Relaxed structures from a DFT study of an ordered monolayer of the phosphonic acid C18H39O3P (R-PO(OH)2 → RPO3H* + ½ H2, R = octadecyl) on bare Pd(111)

They can include metastable forms, forms that only their symmetry keeps from distorting, and reference structures, such as a clean host or a free molecule. Many lattices were held, and may come from another functional. Learned potentials proposed many of the starting structures, and made any amorphous part.

A slab (18 C, 38 H, 3 O, 1 P and 12 Pd atoms), relaxed in rev-vdW-DF2 with the first 6 atoms held:
72
Lattice="-4.1264 2.3824 0 0 -4.7647 0 0 0 54" pbc="T T F"
Pd -2.751 -3.176 1
Pd 0 -3.176 1
Pd -1.375 -0.794 1
Pd -1.375 -3.97 3.246
Pd -2.751 -1.588 3.246
Pd 0 -1.588 3.246
Pd -1.386 -2.391 5.503
Pd -2.76 -0.002 5.492
Pd -0.002 0 5.51
Pd -1.386 -0.789 7.749
Pd -0.024 -3.183 7.769
Pd -2.768 1.597 7.783
O -0.07 -3.051 9.873
O -2.735 1.472 9.947
H -1.975 -1.82 10.306
O -1.723 -0.843 10.415
P -3.034 0.083 10.515
H -0.236 -1.59 12.324
C -3.392 0.269 12.277
H -2.138 -2.76 12.567
H -3.538 -0.746 12.689
H -1.377 0.487 13.052
C -2.335 1.04 13.068
C -2.768 1.302 14.512
H -3.75 1.813 14.504
H -1.593 -1.67 14.757
H -2.934 0.34 15.034
H -0.797 -3.134 15.343
C -1.775 -2.616 15.303
C -2.246 -2.297 16.721
H -3.231 -1.794 16.672
H -1.093 -0.483 16.945
H -2.417 -3.24 17.274
C -1.277 -1.419 17.508
H -0.296 -1.927 17.577
H -2.757 -0.571 18.837
C -1.774 -1.076 18.911
H -0.632 -4.02 19.138
H -1.958 -2.01 19.475
C -0.815 -0.191 19.702
H -3.958 1.688 19.778
H -2.304 0.652 21.026
C -1.319 0.153 21.103
H -0.184 -2.788 21.329
H -1.5 -0.782 21.667
C -0.366 -3.722 21.895
H -3.508 -1.84 21.975
H -1.856 -2.87 23.212
C -0.876 -3.377 23.293
H -3.87 0.829 23.54
H -1.068 0.453 23.856
C -4.049 -0.113 24.094
H -3.062 -0.611 24.166
H -1.417 -1.67 25.423
C -0.432 -2.171 25.498
H -3.421 -2.734 25.763
H -0.618 -3.114 26.047
C -3.612 1.089 26.312
H -2.629 0.586 26.398
H -0.999 -0.469 27.618
C -0.017 -0.971 27.709
H -3.015 -1.533 27.999
H -0.214 -1.915 28.252
C -3.21 -2.479 28.54
H -2.226 -2.978 28.635
H -0.599 -4.021 29.824
C -3.759 -2.164 29.932
H -2.578 -0.368 30.278
H -3.986 1.655 30.455
C -2.815 -1.319 30.781
H -1.861 -1.844 30.958
H -3.253 -1.081 31.763

A slab (18 C, 38 H, 3 O, 1 P and 12 Pd atoms), relaxed in rev-vdW-DF2 with the first 6 atoms held:
72
Lattice="-4.1264 2.3824 0 0 -4.7647 0 0 0 54" pbc="T T F"
Pd -2.751 -3.176 1
Pd 0 -3.176 1
Pd -1.375 -0.794 1
Pd -1.375 -3.97 3.246
Pd -2.751 -1.588 3.246
Pd 0 -1.588 3.246
Pd -1.376 -2.388 5.508
Pd -2.761 -0.004 5.496
Pd -0.012 -0.006 5.5
Pd -0.016 -3.183 7.776
Pd -1.373 -0.801 7.766
Pd -2.768 1.568 7.753
O -1.47 -0.719 9.887
O -4.057 -0.911 9.96
H -1.598 -3.265 10.239
O -2.572 -2.978 10.261
P -2.704 -1.385 10.484
C -2.651 -1.182 12.279
H -2.677 -0.101 12.5
H -1.655 -1.55 12.582
H -3.874 1.826 12.559
H -0.584 -3.812 12.928
C -3.741 -1.95 13.033
C -3.384 -2.138 14.508
H -2.396 -2.635 14.567
H -0.437 -1.544 14.776
H -3.253 -1.152 14.993
C -0.263 -0.585 15.302
H -1.243 -0.069 15.324
H -2.933 1.011 16.687
C -3.922 1.509 16.729
H -0.929 -2.694 16.999
H -3.754 -2.301 17.263
C -0.753 -1.744 17.539
H -1.74 -1.246 17.604
C -0.238 -2.047 18.946
H -3.378 -0.163 18.872
H -1.363 -3.871 19.243
H -0.054 -1.096 19.482
C -1.175 -2.92 19.778
H -2.162 -2.422 19.861
H -3.778 -1.333 21.094
C -0.639 -3.221 21.178
H -1.757 -0.282 21.484
H -0.452 -2.269 21.713
C -1.566 0.668 22.019
H -2.552 1.164 22.111
H -0.027 -0.125 23.318
C -1.016 0.366 23.413
H -2.127 -1.464 23.729
H -0.828 -3.448 23.948
C -1.93 -0.515 24.263
H -2.915 -0.021 24.374
H -0.365 -1.302 25.533
C -1.354 -0.818 25.647
H -2.443 -2.657 25.985
H -1.163 0.134 26.18
C -2.247 -1.704 26.513
H -3.235 -1.219 26.635
H -0.667 -2.488 27.766
C -1.651 -1.996 27.89
H -2.755 0.943 28.262
H -1.445 -1.041 28.41
C -2.539 -2.866 28.777
H -3.519 -2.368 28.909
H -0.959 -3.67 30.008
C -1.926 -3.152 30.147
H -1.685 -2.195 30.644
H -3.08 -0.185 30.58
C -2.828 0.779 31.052
H -3.777 1.303 31.255
H -2.35 0.565 32.02

A slab (18 C, 38 H, 3 O, 1 P and 12 Pd atoms), relaxed in rev-vdW-DF2 with the first 6 atoms held:
72
Lattice="-4.1264 2.3824 0 0 -4.7647 0 0 0 54" pbc="T T F"
Pd -2.751 -3.176 1
Pd 0 -3.176 1
Pd -1.375 -0.794 1
Pd -1.375 -3.97 3.246
Pd -2.751 -1.588 3.246
Pd 0 -1.588 3.246
Pd -1.383 -2.385 5.501
Pd -2.756 -0.003 5.494
Pd -0.001 -0.013 5.51
Pd -4.117 -0.794 7.749
Pd -1.366 -0.813 7.763
Pd -2.745 1.582 7.788
O -1.537 -0.805 9.852
O -2.648 -3.232 9.961
H -3.553 -1.864 10.342
O -0.146 -3.54 10.464
P -1.609 0.563 10.526
H -2.994 -0.137 12.289
C -1.982 0.299 12.273
H -0.836 -1.529 12.377
H -2.04 -3.479 12.766
C -0.984 -0.617 12.983
H -4.124 2.263 13.034
H -2.438 -1.485 14.326
C -1.45 -0.989 14.391
H -0.311 -2.82 14.551
H -1.618 -0.068 14.982
C -0.487 -1.901 15.144
H -3.627 0.978 15.229
H -1.978 -2.775 16.442
C -0.99 -2.283 16.534
H -3.993 -1.737 16.711
H -1.17 -1.365 17.126
C -0.048 -3.202 17.303
H -3.186 -0.331 17.408
H -1.562 0.689 18.576
C -0.575 -3.586 18.684
H -3.584 1.721 18.874
H -0.761 -2.669 19.275
C -3.77 -2.126 19.464
H -2.783 -1.637 19.577
H -1.171 -0.61 20.726
C -0.183 -0.124 20.841
H -3.198 0.415 21.044
H -0.369 -3.969 21.429
C -3.385 1.336 21.629
H -2.398 -2.942 21.746
H -0.797 -1.903 22.886
C -3.935 0.965 23.004
H -2.829 -0.88 23.231
H -4.124 1.888 23.585
C -3.02 0.045 23.808
H -2.033 0.532 23.933
H -0.447 -3.184 25.052
C -3.587 -0.315 25.18
H -2.487 -2.159 25.449
H -3.785 0.614 25.748
C -2.683 -1.224 26.007
H -1.697 -0.738 26.136
H -0.12 -4.437 27.252
C -3.264 -1.56 27.38
H -2.156 -3.393 27.703
H -3.473 -0.62 27.926
C -2.362 -2.444 28.235
H -1.379 -1.949 28.358
H -3.917 1.493 29.482
C -2.951 -2.75 29.612
H -1.784 0.217 30.014
H -3.189 -1.8 30.122
C -2.033 -3.589 30.496
H -1.083 -3.064 30.693
H -2.499 0.952 31.469

A slab (36 C, 76 H, 6 O, 2 P and 28 Pd atoms), relaxed in rev-vdW-DF2 with the first 14 atoms held:
148
Lattice="-9.6282 2.3824 0 0 -4.7647 0 0 0 54" pbc="T T F"
Pd -5.502 -3.176 1
Pd -2.751 -3.176 1
Pd 0 -3.176 1
Pd -6.877 -0.794 1
Pd -4.126 -0.794 1
Pd -1.375 -0.794 1
Pd -8.253 1.589 1
Pd -1.375 -3.97 3.246
Pd -8.253 -1.588 3.246
Pd -5.502 -1.588 3.246
Pd -2.751 -1.588 3.246
Pd 0 -1.588 3.246
Pd -6.877 0.795 3.246
Pd -4.126 0.795 3.246
Pd -6.858 -2.394 5.493
Pd -1.373 -2.401 5.48
Pd -8.238 -0.015 5.467
Pd -5.488 -0.001 5.515
Pd -2.758 -0.015 5.51
Pd -9.626 2.376 5.486
Pd -4.134 -2.382 5.556
Pd -9.568 -0.842 7.73
Pd -1.356 -0.801 7.712
Pd -8.226 1.549 7.721
Pd -5.511 -3.198 7.844
Pd -2.747 -3.181 7.759
Pd -6.865 -0.826 7.754
Pd -4.118 -0.809 7.854
O -1.333 -0.879 9.83
O -9.377 -0.56 9.827
O -4.12 -0.618 10.011
O -5.807 1.355 10.047
H -2.029 -4.199 10.204
O -2.27 -3.211 10.235
P -0.985 -2.26 10.405
H -6.311 -1.968 10.451
O -6.595 -0.995 10.567
P -5.357 0.011 10.649
H -9.21 2.203 11.715
C -0.739 -1.972 12.155
H -8.241 0.805 12.173
H -3.946 -2.709 12.356
C -5.122 0.233 12.445
C -9.177 1.342 12.409
H -1.676 -1.515 12.521
H -0.619 -2.936 12.677
H -3 0.609 12.682
H -6.083 0.651 12.8
C -3.957 -3.657 12.924
H -5.054 -0.782 12.878
H -8.054 -1.116 13.513
C -9.182 1.829 13.853
H -7.073 -2.486 14.026
H -0.52 -0.048 14.058
C -8.044 -1.984 14.199
C -4.029 -3.369 14.433
H -2.866 -1.547 14.358
H -9.156 0.961 14.54
H -4.995 -2.878 14.661
H -1.919 -2.983 14.754
C -2.889 -2.485 14.948
H -4.041 0.44 14.994
H -6.989 0.31 15.414
C -8.127 -1.516 15.648
H -9.101 -1.012 15.812
H -6.025 -1.085 15.903
C -6.999 -0.583 16.068
H -8.138 -2.4 16.317
H -1.813 -0.305 16.257
C -2.976 -2.123 16.434
H -3.943 -1.621 16.634
H -0.865 -1.721 16.715
C -1.833 -1.212 16.894
H -2.986 -3.046 17.046
H -5.96 -3.095 17.326
C -7.109 -0.152 17.526
H -8.083 0.354 17.685
H -5.008 0.265 17.809
C -5.981 0.771 17.972
H -0.755 -3.738 18.146
H -7.131 -1.049 18.175
C -1.916 -0.791 18.364
H -2.883 -0.282 18.545
H -9.433 2.004 18.632
C -0.774 0.132 18.8
H -1.928 -1.692 19.007
H -4.94 -1.751 19.235
C -6.094 1.195 19.433
H -7.067 1.702 19.592
H -3.992 -3.159 19.717
C -4.963 -2.65 19.881
H -9.337 0.012 20.042
H -6.119 0.295 20.078
C -0.865 -4.19 20.262
H -1.834 -3.68 20.431
H -8.385 -1.391 20.534
C -9.356 -0.881 20.697
H -0.882 -0.319 20.917
H -3.912 -0.41 21.139
C -5.072 -2.225 21.343
H -6.043 -1.716 21.504
H -2.968 -1.819 21.629
C -3.938 -1.307 21.789
H -8.293 1.38 21.947
H -5.096 -3.125 21.989
C -9.453 -0.439 22.159
H -0.794 -2.31 22.323
H -7.346 -0.025 22.44
C -8.316 0.485 22.6
H -9.474 -1.332 22.813
H -2.885 -3.825 23.048
C -4.049 -0.875 23.248
H -5.02 -0.364 23.405
H -1.945 -0.47 23.542
C -2.915 0.043 23.698
H -7.255 -2.025 23.864
H -4.078 -1.772 23.897
C -8.422 0.924 24.061
H -9.391 1.437 24.22
H -6.316 1.329 24.358
C -7.285 -2.923 24.512
H -8.45 0.028 24.712
H -1.863 -2.478 24.967
C -3.033 0.474 25.158
H -4.003 0.988 25.309
H -0.929 -3.89 25.464
C -1.899 -3.375 25.616
H -6.212 -0.687 25.797
H -3.067 -0.423 25.805
C -7.4 -2.491 25.975
H -8.365 -1.969 26.127
H -5.294 -2.109 26.297
C -6.26 -1.586 26.442
H -7.442 1.375 26.62
H -0.813 -1.129 26.889
C -2.017 -2.94 27.077
H -2.984 -2.42 27.22
H -9.531 -0.17 27.435
C -0.871 -2.032 27.519
H -2.058 -3.835 27.724
H -5.139 0.627 27.738
C -6.386 -1.156 27.905
H -7.343 -0.619 28.043
H -4.27 -0.81 28.315
C -5.231 -0.271 28.371
H -6.449 -2.055 28.545
H -0.986 -1.706 28.565
H -5.366 0.063 29.411

A slab (36 C, 76 H, 6 O, 2 P and 28 Pd atoms), relaxed in rev-vdW-DF2 with the first 14 atoms held:
148
Lattice="-9.6282 2.3824 0 0 -4.7647 0 0 0 54" pbc="T T F"
Pd -5.502 -3.176 1
Pd -2.751 -3.176 1
Pd 0 -3.176 1
Pd -6.877 -0.794 1
Pd -4.126 -0.794 1
Pd -1.375 -0.794 1
Pd -8.253 1.589 1
Pd -1.375 -3.97 3.246
Pd -8.253 -1.588 3.246
Pd -5.502 -1.588 3.246
Pd -2.751 -1.588 3.246
Pd 0 -1.588 3.246
Pd -6.877 0.795 3.246
Pd -4.126 0.795 3.246
Pd -6.863 -2.394 5.455
Pd -1.378 -2.38 5.511
Pd -8.251 -0.016 5.456
Pd -5.481 -0.01 5.481
Pd -0.006 -0.004 5.476
Pd -4.11 -2.379 5.566
Pd -2.739 0.01 5.579
Pd -5.489 -3.163 7.728
Pd -9.585 -0.799 7.741
Pd -6.884 -0.808 7.701
Pd -8.237 1.577 7.687
Pd -4.105 -0.783 7.84
Pd -1.339 -0.78 7.799
Pd -2.728 -3.162 7.888
O -6.038 1.375 9.796
O -0.891 -0.956 9.955
O -4.268 -0.549 9.954
O -2.587 -2.933 10.052
H -0.347 -4.296 10.244
O -0.056 -3.313 10.238
H -6.452 -1.955 10.215
O -6.766 -0.984 10.315
P -1.285 -2.321 10.548
P -5.565 0.062 10.462
H -7.319 1.591 12.035
C -5.448 0.478 12.206
H -4.67 -3.503 12.257
C -1.265 -2.149 12.356
H -2.474 -0.349 12.391
H -0.278 -1.709 12.592
H -1.269 -3.167 12.789
H -3.354 -1.82 12.786
H -5.07 -0.391 12.764
C -6.781 0.98 12.783
C -2.393 -1.299 12.95
H -7.434 0.115 13.001
H -5.909 -2.09 13.781
H -8.445 -1.889 13.906
C -6.56 -2.948 14.04
C -2.191 -1.02 14.446
H -3.433 0.75 14.491
H -1.227 -0.494 14.588
C -7.845 -2.422 14.671
H -5.998 1.231 14.789
H -2.096 -1.981 14.992
H -4.275 -0.73 14.964
H -8.466 1.491 15.011
C -3.315 -0.188 15.069
H -6.986 -0.617 15.484
C -7.558 -1.492 15.847
H -9.482 -0.493 15.877
H -4.317 -2.812 16.498
C -3.103 0.164 16.544
H -6.892 -2.009 16.565
C -8.804 -1.012 16.584
H -2.139 -4.07 16.661
H -9.369 -1.888 16.958
H -5.194 0.503 17.003
H -3.018 -0.766 17.14
C -4.228 1.035 17.113
H -7.933 0.803 17.375
C -8.475 -0.086 17.752
H -0.785 -1.51 17.855
H -7.772 -0.6 18.437
C -0.076 -2.02 18.538
H -5.228 -1.525 18.465
C -4.041 -3.331 18.578
H -3.07 -2.812 18.698
H -0.612 -2.912 18.917
H -6.134 -2.95 18.992
C -5.162 -2.429 19.102
H -3.98 0.522 19.204
H -8.837 2.18 19.33
C -9.369 1.284 19.708
H -1.684 -0.153 19.823
H -6.166 -0.198 20.425
H -8.656 0.773 20.385
C -0.97 -0.661 20.502
C -4.98 -2.004 20.56
H -4.007 -1.486 20.673
H -1.499 -1.558 20.879
H -7.07 -1.615 20.974
C -6.097 -1.094 21.073
H -4.919 -2.906 21.201
H -0.106 -3.609 21.298
C -0.639 -4.504 21.674
H -2.583 -3.559 21.782
H -7.09 1.155 22.387
H -9.558 2.132 22.354
C -1.872 -4.067 22.463
C -5.906 -0.653 22.525
H -4.932 -0.133 22.626
H -2.402 -0.199 22.84
H -7.994 -0.26 22.944
C -7.02 0.261 23.038
H -5.84 -1.548 23.174
H -1.012 -2.247 23.258
C -1.541 -3.144 23.635
H -3.487 -2.202 23.756
H -0.827 -3.654 24.312
C -2.771 -2.71 24.432
H -7.998 -2.248 24.358
C -6.821 0.704 24.488
H -5.845 1.219 24.585
H -3.297 -3.608 24.812
H -8.906 1.105 24.914
C -7.93 1.621 25.005
H -6.755 -0.191 25.138
H -1.915 -0.886 25.218
C -2.433 -1.787 25.602
H -4.384 -0.859 25.753
H -1.705 -2.292 26.266
H -8.908 -0.9 26.348
C -3.653 -1.362 26.418
C -7.721 -2.708 26.456
H -6.747 -2.188 26.545
H -4.166 -2.263 26.807
H -0.175 -4.703 26.901
C -8.829 -1.801 26.989
H -7.646 1.159 27.1
H -2.8 0.465 27.194
C -3.309 -0.436 27.585
H -5.279 0.482 27.766
H -2.575 -0.939 28.242
H -0.226 -1.96 28.376
C -8.614 -1.372 28.441
C -4.533 -0.025 28.401
H -7.652 -0.832 28.521
H -5.023 -0.906 28.848
H -1.08 -3.411 28.948
C -0.116 -2.877 28.979
H -8.509 -2.273 29.073
H -4.267 0.662 29.22
H -9.563 -0.19 30.021

A slab (36 C, 76 H, 6 O, 2 P and 28 Pd atoms), relaxed in rev-vdW-DF2 with the first 14 atoms held:
148
Lattice="-9.6282 2.3824 0 0 -4.7647 0 0 0 54" pbc="T T F"
Pd -5.502 -3.176 1
Pd -2.751 -3.176 1
Pd 0 -3.176 1
Pd -6.877 -0.794 1
Pd -4.126 -0.794 1
Pd -1.375 -0.794 1
Pd -8.253 1.589 1
Pd -1.375 -3.97 3.246
Pd -8.253 -1.588 3.246
Pd -5.502 -1.588 3.246
Pd -2.751 -1.588 3.246
Pd 0 -1.588 3.246
Pd -6.877 0.795 3.246
Pd -4.126 0.795 3.246
Pd -6.878 -2.377 5.507
Pd -4.135 -2.392 5.511
Pd -1.396 -2.401 5.494
Pd -8.269 -0.019 5.457
Pd -5.507 0.015 5.502
Pd -2.745 -0.006 5.532
Pd -0.002 -0.034 5.502
Pd -0.065 -3.244 7.72
Pd -6.941 -0.871 7.716
Pd -8.333 1.523 7.74
Pd -5.521 -3.166 7.806
Pd -2.823 -3.217 7.816
Pd -4.186 -0.802 7.753
Pd -1.445 -0.841 7.792
O -7.579 0.19 9.482
O -2.886 -3.048 9.937
O -5.858 -2.744 10.05
O -1.151 -1.118 9.954
H -0.724 -4.456 10.335
O -0.406 -3.488 10.447
P -1.623 -2.456 10.559
H -5.732 -1.254 10.639
P -6.63 0.797 10.55
O -5.638 -0.325 11.055
H -8.544 1.812 11.363
C -7.748 1.257 11.891
H -3.055 -0.402 12.047
H -8.204 0.311 12.238
C -1.858 -2.202 12.329
H -3.982 -1.822 12.503
H -6.704 -1.78 12.701
H -0.906 -1.775 12.695
C -3.033 -1.294 12.7
H -1.96 -3.197 12.798
C -7.248 -2.666 13.069
H -9.177 -1.721 13.232
H -6.537 1.524 13.689
C -8.451 -2.216 13.908
H -4.137 0.926 13.966
C -2.951 -0.873 14.167
H -1.986 -0.355 14.342
H -8.973 1.656 14.307
H -5.058 -0.49 14.482
C -4.092 0.034 14.621
H -7.594 -0.381 14.678
H -2.924 -1.776 14.81
H -0.451 -2.716 15.1
C -8.129 -1.271 15.064
H -7.432 -1.761 15.77
C -9.388 -0.827 15.812
H -5.103 -2.476 15.922
C -3.944 0.47 16.079
H -0.299 -4.105 16.178
H -2.969 -3.783 16.21
H -6.039 0.879 16.436
C -5.063 -3.376 16.566
H -8.571 1.006 16.627
H -3.901 -0.429 16.727
H -1.436 -1.317 16.987
C -9.119 0.112 16.986
C -0.764 -1.825 17.706
H -8.444 -0.385 17.708
H -6.062 -1.13 17.867
C -4.905 -2.95 18.025
H -1.318 -2.719 18.056
H -3.929 -2.441 18.155
H -6.999 -2.539 18.38
H -9.573 -2.388 18.543
C -6.024 -2.03 18.512
H -4.863 0.914 18.668
C -0.495 -0.901 18.893
H -2.441 0.051 18.912
C -1.763 -0.459 19.624
H -9.448 0.972 19.608
H -7.03 0.22 19.795
C -5.872 -1.599 19.97
H -2.312 -1.354 19.978
H -4.897 -1.09 20.103
H -7.969 -1.186 20.313
C -6.994 -0.676 20.446
H -0.934 -3.405 20.455
H -5.836 -2.497 20.618
C -1.483 -4.3 20.81
H -3.427 -3.347 20.842
C -2.745 -3.857 21.55
H -0.802 -0.045 21.519
H -8.009 1.581 21.721
C -6.846 -0.236 21.901
H -3.292 0.013 21.907
H -5.872 0.277 22.033
H -8.944 0.175 22.245
H -1.912 -2.038 22.378
C -7.969 0.687 22.374
H -6.809 -1.13 22.554
C -2.458 -2.934 22.734
H -4.401 -1.979 22.779
H -1.773 -3.444 23.439
C -3.717 -2.495 23.482
H -8.993 -1.827 23.664
H -4.265 -3.392 23.833
C -7.815 1.129 23.829
H -6.843 1.647 23.953
H -0.284 -0.859 24.197
H -2.883 -0.683 24.325
C -8.94 2.042 24.315
H -7.766 0.233 24.479
C -3.43 -1.582 24.673
H -5.371 -0.627 24.72
H -2.746 -2.099 25.374
C -4.691 -1.151 25.421
H -0.337 -2.865 25.624
C -8.771 -2.283 25.769
H -5.24 -2.052 25.758
H -7.802 -1.757 25.882
H -1.238 -4.288 26.159
C -0.269 -3.762 26.271
H -3.861 0.65 26.292
H -8.706 1.586 26.418
C -4.414 -0.25 26.625
H -6.344 0.721 26.658
H -3.741 -0.775 27.33
C -5.683 0.18 27.362
H -1.36 -1.549 27.606
C -0.096 -3.324 27.726
H -6.244 -0.721 27.674
H -8.77 -0.391 27.828
H -2.207 -3.006 28.174
C -1.252 -2.456 28.224
H -4.85 -2.796 28.296
H 0 -4.221 28.366
C -5.401 1.057 28.582
H -6.332 1.371 29.082
H -1.104 -2.135 29.267
H -4.787 0.517 29.323

A slab (36 C, 76 H, 6 O, 2 P and 28 Pd atoms), relaxed in rev-vdW-DF2 with the first 14 atoms held:
148
Lattice="-9.6282 2.3824 0 0 -4.7647 0 0 0 54" pbc="T T F"
Pd -5.502 -3.176 1
Pd -2.751 -3.176 1
Pd 0 -3.176 1
Pd -6.877 -0.794 1
Pd -4.126 -0.794 1
Pd -1.375 -0.794 1
Pd -8.253 1.589 1
Pd -1.375 -3.97 3.246
Pd -8.253 -1.588 3.246
Pd -5.502 -1.588 3.246
Pd -2.751 -1.588 3.246
Pd 0 -1.588 3.246
Pd -6.877 0.795 3.246
Pd -4.126 0.795 3.246
Pd -9.618 -2.383 5.52
Pd -6.871 -2.395 5.475
Pd -4.113 -2.387 5.493
Pd -1.372 -2.392 5.506
Pd -8.25 -0.004 5.486
Pd -5.484 -0.014 5.484
Pd -2.75 -0.008 5.54
Pd -5.489 -3.189 7.728
Pd -6.855 -0.8 7.722
Pd -2.737 -3.205 7.786
Pd -9.603 -0.809 7.774
Pd -4.138 -0.813 7.816
Pd -1.365 -0.815 7.773
Pd -8.196 1.591 7.756
O -2.751 -3.05 9.869
O -9.553 -0.629 9.936
O -7.976 1.429 9.858
O -4.446 -1.074 9.995
H -0.596 -4.454 10.299
O -0.853 -0.672 10.364
H -4.881 0.391 10.502
P -9.19 0.755 10.492
P -3.92 -2.388 10.604
O -5.132 -3.413 10.729
H -7.633 -1.191 11.991
H -2.539 -1.327 12.195
C -3.366 -2.051 12.29
C -8.916 0.55 12.261
H -2.168 -3.847 12.43
H -6.771 0.291 12.419
H -0.208 -2.311 12.645
C -7.686 -0.29 12.631
H -8.863 1.555 12.718
H -4.194 -1.548 12.821
C -2.922 -3.312 13.038
H -3.784 0.766 13.134
H -6.372 -2.358 13.968
C -7.754 -0.693 14.105
H -1.479 -2.346 14.335
H -8.668 -1.3 14.267
C -2.349 -3.022 14.426
H -5.637 -0.848 14.534
H -1.248 -0.113 14.532
C -6.547 -1.476 14.616
H -7.886 0.215 14.728
H -3.095 -2.469 15.026
C -1.929 -4.285 15.174
H -2.82 -0.158 15.338
H -5.31 1.199 15.978
H -7.634 -2.567 16.132
C -6.728 -1.932 16.065
H -0.327 -3.42 16.34
C -1.246 -4.011 16.514
C -5.535 -2.698 16.632
H -4.635 -2.053 16.6
H -0.268 -1.171 16.646
H -6.931 -1.048 16.703
H -1.901 -3.375 17.137
C -0.89 -0.515 17.287
H -1.816 -1.087 17.496
H -4.321 -0.042 17.953
C -5.748 -3.186 18.063
H -6.648 0.932 18.101
H -8.844 -2.078 18.383
H -3.654 -3.3 18.592
C -0.152 -0.246 18.597
C -4.55 0.813 18.62
H -5.97 -2.318 18.717
H -8.859 0.184 18.749
H -0.759 -4.336 19.229
C -9.45 0.871 19.386
H -0.761 -2.052 19.622
H -3.358 -1.344 19.908
C -4.753 0.303 20.045
H -5.656 -0.338 20.082
H -7.737 1.666 20.441
H -2.649 0.154 20.523
C -3.555 -0.481 20.576
C -8.684 1.143 20.681
H -4.961 1.16 20.715
H -7.793 -0.82 20.865
H -9.263 1.846 21.309
C -8.371 -0.113 21.49
H -9.318 -0.632 21.738
H -2.344 -2.632 21.86
C -3.736 -0.982 22.007
H -4.64 -1.62 22.062
C -2.531 -1.766 22.525
H -1.625 -1.132 22.459
H -6.654 0.695 22.524
H -3.93 -0.121 22.675
C -7.601 0.177 22.776
H -6.698 -1.775 23.006
H -8.177 0.893 23.393
C -7.285 -1.061 23.613
H -1.271 -3.882 23.826
H -8.227 -1.582 23.87
H -3.591 -2.912 24.023
C -2.698 -2.259 23.961
H -0.588 -2.362 24.421
C -1.48 -3.016 24.487
H -2.907 -1.396 24.625
H -5.594 -0.18 24.627
C -6.52 -0.728 24.892
H -5.542 -2.64 25.152
H -7.12 -0.021 25.498
C -6.149 -1.935 25.75
H -0.164 -0.32 25.831
C -1.643 -3.503 25.926
H -7.065 -2.487 26.033
H -2.515 0.581 25.987
H -9.164 -1.151 26.407
C -0.407 -4.214 26.474
H -1.885 -2.64 26.578
H -4.47 -0.976 26.707
C -5.379 -1.535 27.007
H -4.353 -3.413 27.334
H -5.988 -0.817 27.59
C -4.97 -2.697 27.908
C -0.572 0.083 27.92
H -8.701 0.879 27.857
H -1.445 -0.593 27.983
H -5.87 -3.256 28.227
H -8.09 -2.327 28.463
C -8.961 1.76 28.468
H -0.815 -3.81 28.556
H -3.287 -1.698 28.817
C -4.198 -2.235 29.144
H -9.111 1.418 29.504
H -3.176 0.653 29.579
H -4.805 -1.49 29.689
C -3.811 -3.37 30.088
H -4.706 0.867 30.457
H -3.258 -2.998 30.965

A slab (18 C, 38 H, 3 O, 1 P and 16 Pd atoms), relaxed in rev-vdW-DF2 with the first 8 atoms held:
76
Lattice="-5.5019 0 0 0 -4.7647 0 0 0 54" pbc="T T F"
Pd -2.751 -3.176 1
Pd 0 -3.176 1
Pd -4.126 -0.794 1
Pd -1.375 -0.794 1
Pd -4.126 -3.97 3.246
Pd -1.375 -3.97 3.246
Pd -2.751 -1.588 3.246
Pd 0 -1.588 3.246
Pd -4.117 -2.399 5.502
Pd -1.37 -2.407 5.478
Pd -5.496 -0.027 5.489
Pd -2.759 -0.01 5.53
Pd -5.49 -3.221 7.737
Pd -1.354 -0.846 7.737
Pd -2.709 -3.243 7.786
Pd -4.129 -0.836 7.796
O -2.494 -2.886 9.853
O -4.26 -0.97 9.953
H -4.639 -4.273 10.477
P -3.695 -2.267 10.578
O -4.891 -3.31 10.697
H -2.149 -0.03 11.655
H -1.093 -1.406 11.963
C -3.192 -1.851 12.257
C -1.997 -0.889 12.334
H -4.083 -1.411 12.741
H -2.979 -2.793 12.791
H -0.736 -3.335 13.27
H -5.183 -4.685 13.657
C -1.794 -0.397 13.77
C -0.626 -4.194 13.958
H -2.726 -4.67 14.113
H -1.662 -1.267 14.443
H -4.924 -1.878 14.963
C -0.505 -3.703 15.402
H -3.89 -3.252 15.358
C -4.836 -2.749 15.64
H -1.449 -3.2 15.694
H -0.413 -4.573 16.081
H -3.627 -0.448 16.639
C -4.735 -2.257 17.084
H -2.612 -1.831 17.053
C -3.554 -1.314 17.325
H -0.174 -1.743 17.36
H -4.659 -3.126 17.766
H -2.336 -3.779 18.32
H -1.333 -0.401 18.749
C -3.458 -0.815 18.767
C -2.273 -4.643 19.011
H -4.397 -0.294 19.035
H -3.391 -1.681 19.453
H -1.059 -2.341 20.008
C -2.186 -4.139 20.451
H -0.06 -3.727 20.452
H -3.127 -3.616 20.712
C -1.003 -3.202 20.703
H -2.125 -0.238 21.142
H -5.289 -0.902 21.712
C -0.929 -2.694 22.142
H -4.304 -2.294 22.167
H -1.871 -2.166 22.39
C -5.247 -1.764 22.406
H -0.881 -3.557 22.834
H -4.018 -4.244 23.438
C -5.189 -1.257 23.847
H -3.058 -0.885 23.903
H -0.626 -0.717 24.08
C -3.997 -0.343 24.131
H -5.161 -2.12 24.539
H -2.692 -2.86 25.16
C -3.946 -4.6 25.573
H -1.794 -4.287 25.721
H -4.873 -4.039 25.793
C -2.729 -3.719 25.852
H -3.945 -0.7 26.262
H -2.737 -3.324 26.88
